DFT results

With B3LYP-D4/C-PCM, we obtain for Int2 (TaO(OH)$_2$-OTaO(OH)$_2$ + H$_3$PO$_4$, Ta–O cleavage, Ta$_2$O$_5$ cluster model, aq.) (4 further explicit waters, etchant at 1 mol/L, a path on which the metal first binds the new group; at this point: with the bond whole and a new group other than water on the metal) a Ta-O distance (bond to the leaving group) of 1.965 Å.
Calculations on the transition state in the aqueous cleavage of the Ta-O bond of TaO(OH)2-OTaO(OH)2 (a cluster model of Ta2O5) by water (1 further explicit water, in pure water, hydrolysis; at this point: Ta-O breaks) with B3LYP-D4/C-PCM yield a Ta-O distance (bond to the leaving group) of 3.193 Å and a magnitude of the imaginary frequency of 88 cm-1.
With B3LYP-D4/C-PCM, we obtain for the 1st intermediate of aq. Ta-O cleavage by HF (TaO(OH)$_2$-OTaO(OH)$_2$, cluster model for Ta$_2$O$_5$) (4 further explicit waters, etchant at 1 mol/L, a path on which the metal first binds the new group; at this point: with the bond whole and a new group other than water on the metal) a Ta-O distance (bond to the leaving group) of 1.897 Å, a Ta-F distance (new bond) of 1.979 Å and an angle between the new bond and the bond to the leaving group of 164 degrees.
Calculations on the gas-phase protolysis Ta(CH3O)2F3 + CH3OH → Ta(CH3O)3F2 + HF with ωB97X-D3(BJ) yield a Ta-O distance (new bond in the first product) of 1.88 Å, a Ta-O Mayer bond order (new bond in the first product) of 1.13, a Hirshfeld charge on the Ta in the first product of 0.90 e, a H-F distance (new bond in the second product) of 0.93 Å and a H-F Mayer bond order (new bond in the second product) of 0.97.